First-principles data

- ordered ZnSe0.25S0.75 (P-43m), Rh replacing Zn (Rh_Zn), atomically ordered alloy: DD-RSH-CAM shortest Rh–S separation, defect charge -1 2.38 Å, off-center distance of the Rh dopant, charge state -1 0.33 Å